Crystal  System  Method  Remark  Polar displacement of the metals along the metal-oxygen chain axis [Å]
monolayer NbOCl2 in the NbOI2 structure  ε_biaxial = +1%, optimised from a polar initial guess  PBEsol  the same calculation in r2SCAN+rVV10 missed its lab check  0.148
monolayer NbOBr2 in the NbOI2 structure  ε_biaxial = +1%, optimised from a polar initial guess  r2SCAN  the same calculation in r2SCAN+rVV10 missed its lab check  0.162
single layer of NbOI2-type NbOI2  at -2% strain along the metal-oxygen chain axis with the other axis held, relaxed from a polar start  LDA  the same calculation in r2SCAN+rVV10 missed its lab check; it has no polar well  0.000